DFT results

| Compound | Symmetry | Case | Method | Remark | Result |
|---|---|---|---|---|---|
| CsScS₂ | P6₃/mmc | - | MACE-MPA-0+D3(BJ) (machine-learned potential) | without LO-TO splitting | highest zone-center phonon frequency 376 cm-1 |
| γ-CuTi-type TiAg | - | uniaxially strained by +2.4% along [110] | BEEF-vdW | - | theoretical band gap 0.00 eV |